Simulation summary

Formula  Symmetry  Functional  Result
orthorhombic HoPdAl  -  r²SCAN  minimum palladium–aluminum bond distance d_min 2.58 Å; minimum holmium–palladium bond distance d_min 2.82 Å
Ga2 Ir2 La1 Sr1  P-3m1, trigonal  r²SCAN  theoretical Eg 0.0 eV
Ga1 Zr3  Pm-3m, cubic  r²SCAN  zirconium 4d occupation number per atom 3.1; occupied Zr 4d band center relative to the Fermi level -1.54 eV; gallium 4s occupation number per atom 1.1; occupied Ga 4s band center relative to the Fermi level -6.80 eV; gallium 4p occupation number per atom 2.5; occupied Ga 4p band center relative to the Fermi level -2.36 eV
B1 Ge3 Zr5  P63/mcm, hexagonal  r²SCAN  cell volume per atom 18 Å^3/atom
Ba4 Cl1 I2 Rh1  P2/m, monoclinic  r²SCAN+rVV10  chlorine 3p occupation number per atom 5.8; occupied Cl 3p band center relative to the Fermi level -6.77 eV
F4 K1 V1  Pna21, orthorhombic  r²SCAN+U shifted to the HSE06 gap  photon energy at which the direct absorption coefficient reaches 1 μm⁻¹ 4.86 eV; theoretical excess of the optical onset over the energy gap 1.23 eV; photon energy at which the direct absorption coefficient reaches 10 μm⁻¹ 4.91 eV; direct absorption coefficient at 589 nm 0.00 per μm; ideal solar cell efficiency for a 0.5 μm thick absorber with direct absorption only 0.1 %
Mg3 Sn4  R-3m, rhombohedral  r²SCAN  interband ε2 at 0.5 eV 74; interband ε2 at 0.75 eV 25; interband ε2 at 1 eV 15; interband ε2 at 1.25 eV 7.9; interband ε2 at 1.5 eV 4.8; interband ε2 at 2 eV 3.8
Ga2 Ti7  P-3m1, trigonal  r²SCAN  magnetization M 0.2 μB per atom